First-principles data

single H2O inserted as an intact molecule or an OH pair into a low-density (5.24 g/cm³) a-InGaZnO4 model, charge 0, as two hydroxyls, with O bonded to Zn at 2.11 Å, In at 2.19 Å, Zn at 2.23 Å, and O bonded to Zn at 1.95 Å, Zn at 1.95 Å by r²SCAN (remark: a learned potential made the glass) → harmonic frequency of the defect's highest localized mode with the host clamped 3793 1/cm, average Bader charge of those O atoms -1.26 e